WC predicts that NbNiGe in Pnma, no. 62 has a calculated band gap of 0.0 eV.